Simulation summary

compound & method & remark & Gibbs adsorption energy within the harmonic approximation at 200 °C and 10 Pa [eV] & Gibbs adsorption energy within the harmonic approximation at 300 °C and 10 Pa [eV] & Gibbs adsorption energy within the harmonic approximation at 400 °C and 10 Pa [eV] \\
\hline
CH3OH(ads) on NiAl(100) with Al termination & r²SCAN+rVV10//rev-vdW-DF2 & the same calculation in rev-vdW-DF2 missed its lab check on binding energies & 0.04 & 0.27 & 0.51 \\
[Al(N(CH3)2)2Cl] adsorbed on the RuAl(110) slab with both Al and Ru in its terminating layer & optB88-vdW//rev-vdW-DF2 & the same calculation in rev-vdW-DF2 missed its lab check on binding energies & -1.42 & -1.10 & -0.79 \\